DFT results

When MgAg₅ in P-62m, hexagonal is calculated with DFT-HSE06, the computed VBM–CBM gap is 0.00 eV.
When CoAu₄Cu₃ in Pmmm, orthorhombic is calculated with DFT-HSE06 (remark: doubtful: the cell isn't fully relaxed), the DOS within ~0.2 eV of EF is 0.199 states/eV per atom, the spin polarisation near the Fermi level is -3.91 % and the maximum spin magnetic moment on a single atom is 2.386 μB.
We ran DFT-PBEsol on corundum-type In₂O₃ in R-3c, rhombohedral (shear strain of +2.25% between the [0001] and [1-100] directions) (remark: doubtful: the differences between the cells may be largely numerical noise or rounding) and found that its electron band mass is 0.15 m₀. As measured, unstrained In2O3 (cubic, Ia-3) has an electron mass of 0.3 m_e.
We ran DFT-PBEsol on UTi₂ in Fd-3m, cubic and found that its density is 10.43 g/cm³, its mean nearest-neighbor separation is 2.811 angstrom, its lattice constant a is 7.519 angstrom and its average nearest-neighbor distance at the 6-coordinate Ti site is 2.659 angstrom.
We ran PBEsol+DMFT on CoPt2Cu2Al in Fmm2 (at 12 GPa) and found that its highest long-lived on-site d-electron moment in the paramagnetic (PM) phase is 0.673 μB, its largest instantaneous d-shell moment m_inst is 1.525 μB and its quasiparticle mass renormalisation is 1.597.
When Zr₂Ti₃Ge₄ in P2₁/c, monoclinic (P = 2 GPa) is calculated with PET-MAD-S 1.6 (machine-learned potential), the volume per atom is 16.9 Å³/atom.
We ran DFT-PBEsol on Hf₃Al in Pm-3n, cubic (remark: without LO-TO splitting) and found that its highest phonon wavenumber at q = 0 (without LO–TO splitting) is 251 cm-1.
When Ag₄Al₅ in P-1, triclinic is calculated with DFT-HSE06, the computed VBM–CBM gap is 0.00 eV.
We ran r²SCAN+D3(BJ) on Hf₂ZrNbS₈ in P3m1, trigonal (uniaxially strained by +0.8% along [1-100]) and found that its volume per atom is 21.7 Å³/atom.
When Zr4PdPtNi2Si4 in Pm is calculated with DFT-PBEsol, the hole eff. mass (directional harmonic avg.) is 0.878 m₀.
When GaVSe₄ in P-1, triclinic is calculated with DFT-PBEsol, the volume per atom is 20.1 Å³/atom.
We ran r²SCAN-L on HfMnCoPt in Pmmm, orthorhombic ((001) plane strained biaxially by +1%, remaining dimensions unchanged) and found that its computed VBM–CBM gap is 0.00 eV.
We ran DFT-PBEsol on Y₂Pt₃Pd₃ in Pmmm, orthorhombic and found that its optical reflectance for 589 nm light is 53.61 %, its refractive index at 589 nm is 5.144, its 589 nm extinction coefficient is 2.570, its refractive index at 193 nm is 1.284 and its 193 nm extinction coefficient is 2.061.
We ran DFT-PBEsol on Ti₇Ga₂O₆ in C2/m, monoclinic and found that its formation enthalpy is -2.26 eV per atom.
We ran PET-OMat-S (machine-learned potential) on TaAg₃ in P-6m2, hexagonal and found that its elastic constant C44 is 25.20 GPa, its Poisson's ratio from the Hill-averaged bulk and shear moduli is 0.388, its polycrystalline P-wave velocity is 3.501 km/s, its transverse acoustic velocity vT in polycrystalline form is 1.498 km/s and its Debye temperature from elastic constants is 192.8 K.
We ran r²SCAN+D3(BJ) on C16H8N2 in P-1 and found that its min. optical phonon freq. at Γ (imag. as negative) is 50.46 cm-1.